ωB97M-V/C-PCM//B3LYP-D4 gives the aqueous-phase oxidation of the germanium–silicon bond in GeH3-SiH3 (a model cluster for SiGe) using H2O2 as the oxidant along with NH3 (explicit solvation +3 H2O, 1 M etchant, components pre-bound, alternative to the lowest path located, one-step oxidation) (remark: this method missed its lab check; ωB97M-V's barriers for Ge and SiGe are far above those from measured etch rates) a Gibbs energy barrier at 25 °C (largest rise from the reactants or any minimum reached first) of 96.9 kJ/mol. r²SCAN-D4/SMD//B3LYP-D4 predicts that the aqueous cleavage of the Zr-O bond of Zr(OH)F2-OZr(OH)3 (a cluster model of ZrO2) by acid hydrolysis with H3O⁺ (3 further explicit waters, etchant at 1 mol/L, hydrolysis) (remark: this method missed its lab check; the metal has fewer neighbors than in many solids, so may react far more easily than its film; the metal may hold too few waters; ωB97M-V's barriers on metals are below measured ones; forms with a further bridge, which can be much lower, were left out) has a Gibbs energy barrier at 25 °C (largest rise from the reactants or any minimum reached first) of 54.4 kJ/mol and a log10 of the Eyring rate per bond in s⁻¹ (25 °C, 1 mol/L of etchant) of 3.3. r²SCAN-D4/SMD//B3LYP-D4 gives the aqueous reaction in which the HO2⁻ anion oxidizes the silicon–germanium bond of the SiGe model cluster SiF3-Ge(GeH3)3 (3 additional explicit water molecules, 1 M etchant, stepwise oxidation, alternative to the lowest pathway found) (remark: this method missed its lab check; rough, as a constrained structure stands in for a saddle; ωB97M-V's barriers for Ge and SiGe are far above those from measured etch rates) a Gibbs energy barrier at 25 °C (largest rise from the reactants or any minimum reached first) of 37.7 kJ/mol. r²SCAN-D4/SMD//B3LYP-D4 predicts that the aqueous cleavage of the Si-Si bond of SiH2(OH)-SiH3 (a cluster model of silicon) by water (helped by NH3) (3 further explicit waters, etchant at 1 mol/L, associative path) (remark: this method missed its lab check) has a Gibbs energy barrier at 25 °C (largest rise from the reactants or any minimum reached first) of 51.0 kJ/mol and a log10 of the Eyring rate per bond in s⁻¹ (25 °C, 1 mol/L of etchant) of 3.9.